| crystal | space group | system | method | result |
|---|---|---|---|---|
| rhombohedral CaSb2Te4 | R-3m | - | r2SCAN shifted to the HSE06 gap with spin–orbit coupling | n∞ 4.35; ε∞ 19.0; index of refraction n for 589 nm light 5.04; long-wavelength refractive-index anisotropy 0.519; Δn(589 nm) 0.306; direct absorption edge (α = 1 μm⁻¹) 0.66 eV |
| tetragonal Cu12Ge3Si | P4/mmm | - | r2SCAN meta-GGA | CIELAB lightness L* 89; redness (a*) 2; b* 28; chroma in the CIE L*a*b* colour space 28 |
| Mg5Zn2Sn | I4/mcm | 119Sn Mössbauer spectrum | r2SCAN meta-GGA | Sn Mössbauer isomer shift with respect to CaSnO3 or SnO2 2.08 mm/s; quadrupolar splitting for Sn -0.51 mm/s; electric field gradient Vzz at Sn 6.11 ×10²¹ V/m²; ηQ(Sn) 0.00 |
| CaY2PtO6 | P21/c | - | r2SCAN shifted to the HSE06 gap | direct absorption edge (α = 1 μm⁻¹) 4.13 eV; theoretical onset–gap separation (E_onset − E_gap) 0.16 eV; direct absorption edge (α = 10 μm⁻¹) 4.68 eV; absorption coefficient at 589 nm from direct transitions 0.00 per μm; ideal PCE at 0.5 μm absorber thickness (direct transitions only) 0.0 % |
| rhombohedral Al8YBa3 | R3m | - | r2SCAN meta-GGA | wavelength at the reflectance minimum 420 nm; minimum reflectance of the dip 54 % |
| orthorhombic AlTi2Zr | Cmcm | - | r2SCAN meta-GGA | average QTAIM atomic volume of Zr 19.1 Å³; average QTAIM atomic volume of Ti 15.5 Å³; average QTAIM atomic volume of Al 22.7 Å³ |
| orthorhombic RuY2B6 | Pbam | - | r2SCAN meta-GGA | interband ε2 averaged over 800–2500 nm 11 |
| orthorhombic Sr2BN2F | Pnma | - | r2SCAN meta-GGA | average QTAIM atomic volume of Sr 17.5 Å³; average QTAIM atomic volume of B 3.7 Å³; average QTAIM atomic volume of N 21.9 Å³; average QTAIM atomic volume of F 15.8 Å³ |
| Cu2In | Fd-3m | - | r2SCAN meta-GGA | plasma frequency ωp 6.53 eV; Fermi-surface rms average of vF 10.1 ×10⁵ m/s; figure of merit ρ0λ 12.2 ×10⁻¹⁶ Ω m² |
| rhombohedral UAgAc2S6 | R3 | - | r2SCAN+rVV10 shifted to the HSE06 gap | n∞ 2.58; ε∞ 6.64; index of refraction n for 589 nm light 2.82; long-wavelength refractive-index anisotropy 0.074; Δn(589 nm) 0.089; direct absorption edge (α = 1 μm⁻¹) 2.55 eV |
| hexagonal CuZrMg14 | P-6m2 | - | r2SCAN meta-GGA | ε2^inter(0.5 eV) 128; ε2^inter(0.75 eV) 94; ε2^inter(1 eV) 76; ε2^inter(1.25 eV) 50; ε2^inter(1.5 eV) 35; ε2^inter(2 eV) 18 |
| tetragonal PtPd2CaB | P4/mmm | - | r2SCAN meta-GGA | partial DOS of Ca 3d states at EF per eV and Ca atom 0.14; partial DOS of Pd 4d states at EF per eV and Pd atom 0.44; partial DOS of Pt 5d states at EF per eV and Pt atom 0.35; partial DOS of B 2p states at EF per eV and B atom 0.71 |
| trigonal Al2Ga2ScLa | P-3m1 | - | r2SCAN meta-GGA | bare conduction-electron plasma energy Ep 3.64 eV; smallest eigenvalue of the unscreened plasma frequency tensor 3.56 eV; lowest bulk plasmon energy 13.82 eV; plasmonic FOM (−Re ε/Im ε) at 633 nm 0.07; total solar absorptance of an opaque surface 42 %; daylight transmission at 10 nm thickness 22 % |
| epsilon-Mg2PO5H | - | - | r2SCAN meta-GGA | r²SCAN energy gap without spin-orbit interaction 5.85 eV |
| orthorhombic Zn3IrCa4 | Pmm2 | - | r2SCAN meta-GGA | nearest-neighbour bond length d(Ir–Zn) 2.49 angstrom; shortest Zn–Zn distance 2.54 angstrom; nearest-neighbour bond length d(Ca–Ir) 2.93 angstrom; nearest-neighbour bond length d(Ca–Zn) 3.01 angstrom |
| double perovskite TiZnGd2O6 | - | - | r2SCAN meta-GGA | average spin moment per Gd atom including induced moments 7 μ_B |
| orthorhombic AlRh2 | Cmcm | - | r2SCAN meta-GGA | C44 34.3 GPa; C55 114 GPa; C66 118 GPa |
| GeB4O7 | Pmn21 | - | HSE06 hybrid DFT | theoretical energy gap 5.61 eV |
| orthorhombic Zn7Ni5Zr | Imm2 | - | r2SCAN meta-GGA | shortest Ni–Ni distance 2.41 angstrom; nearest-neighbour bond length d(Ni–Zn) 2.41 angstrom; nearest-neighbour bond length d(Zr–Zn) 2.71 angstrom |
| Ba2SnN2 | Cmce | - | r2SCAN meta-GGA | plasma frequency ωp 0.82 eV; Fermi-surface rms average of vF 3.04 ×10⁵ m/s; figure of merit ρ0λ 248 ×10⁻¹⁶ Ω m²; minimum plasma energy ħω_p 0.35 eV; maximum plasma frequency 1.29 eV; best-axis ρλ 109 ×10⁻¹⁶ Ω m² |
| orthorhombic Zn5Ag6Cu | Immm | - | r2SCAN meta-GGA | CIELAB lightness L* 87; redness (a*) 7; b* 7; chroma in the CIE L*a*b* colour space 10 |
| tetragonal CuSrF4 | I41/a | - | r2SCAN+U | electric field gradient Vzz at Sr 0.38 ×10²¹ V/m²; ηQ(Sr) 0.00; Sr quadrupolar coupling constant CQ (absolute value) 2.80 MHz; frequency of the uppermost Sr NQR line 0.466 MHz; electric field gradient Vzz at Cu -21.3 ×10²¹ V/m²; ηQ(Cu) 0.00 |
| BaN2Br2 | P-3m1 | - | HSE06 hybrid DFT | theoretical Eg (direct) 5.45 eV; theoretical band gap with SOC 5.33 eV; theoretical minimum direct band gap with spin-orbit coupling 5.33 eV |
| tetragonal Al3La4O10 | I4/mmm | - | r2SCAN meta-GGA | abs. cross section per particle volume (small sphere in water, 400–700 nm) 5.6 μm²/μm³; abs. cross section per particle volume (small sphere in water, 700–1350 nm) 6.7 μm²/μm³ |
| triclinic V2P3O11 | P-1 | - | r2SCAN+U | shear modulus 50.6 GPa; Young modulus 127 GPa; Poisson coefficient 0.26; mass per unit volume 3.12 g/cm³; hydrostatic bulk modulus 83.8 GPa; universal anisotropy index A^U 0.71 |
| LaMoO4 | I41/a | - | r2SCAN+U | atomic volume 14.2 Å3/atom |
| γ-SnF2 | P41212 | - | r2SCAN shifted to the HSE06 gap | n∞ 1.80; ε∞ 3.26; index of refraction n for 589 nm light 1.86; long-wavelength refractive-index anisotropy 0.028; Δn(589 nm) 0.035; Abbe value 21 |
| tetragonal Sn4Au3PdSr2 | P-4m2 | - | r2SCAN meta-GGA | abs. cross section per particle volume (small sphere in water, 400–700 nm) 23 μm²/μm³; abs. cross section per particle volume (small sphere in water, 700–1350 nm) 5.8 μm²/μm³ |
| monoclinic TbS2 | P21/c | - | r2SCAN meta-GGA | bulk elastic modulus 87 GPa |
| CaRhIrGe2 | I-4m2 | - | r2SCAN meta-GGA | 4p-projected electron count per Ge site in the occupied bands 3.0; barycentre of the filled part of the Ge 4p band referenced to the Fermi energy -3.98 eV |
| Ga2RhC4O4Cl7 | P-1 | - | r2SCAN+rVV10 | 2p-projected electron count per C site in the occupied bands 2.0; occupied C 2p band centre relative to the VBM -6.35 eV; 2p-projected electron count per O site in the occupied bands 4.3; occupied O 2p band centre relative to the VBM -6.68 eV; 3p-projected electron count per Cl site in the occupied bands 5.4; occupied Cl 3p band centre relative to the VBM -2.06 eV |
| SrMgZn3 | P42/mmc | - | r2SCAN meta-GGA | 3d-projected electron count per Zn site in the occupied bands 10; barycentre of the filled part of the Zn 3d band referenced to the Fermi energy -7.36 eV |